Simulation summary

| Compound | Case | Functional | Remark | s-like net spin within the atom's PAW radius [electrons] | Spin-up minus spin-down p occupancy of the atom's PAW sphere [electrons] |
|---|---|---|---|---|---|
| amorphous InGaZnO4 | O atom (neighbours Ga at 1.81 Å (which has 4 O), In at 2.07 Å (5 O), In at 2.11 Å (5 O); 3.23 Å from the defect) at an O vacancy (charge +1; the missing O was bonded to 2 In and 1 Ga; nearest metals In at 1.9 Å, In at 2.0 Å, Ga at 2.6 Å, Ga at 2.7 Å and In at 3.5 Å) | r2SCAN | a learned potential made the glass | 0.004 | 0.054 |